Computed values

r2SCAN meta-GGA gives an O atom (bonded to 2 In and 1 Zn; 3.89 Å from the defect) at interstitial H (charge +1; as a hydroxyl; nearest metals Zn at 2.2 Å, Zn at 2.4 Å, In at 2.5 Å, Ga at 2.7 Å and Ga at 2.8 Å) in glassy InGaZnO$_4$ (remark: not checked against measurements; a learned potential made the glass; without the cell's charged background, about 0.2 eV higher per unit of positive charge; with the core hole its sign may differ) an initial-state O 1s core-level shift (CLS) from the mean O binding energy in the defect-free film of -0.47 eV and an initial-state oxygen 1s core-electron binding energy minus that of the same atom without the defect of -0.04 eV.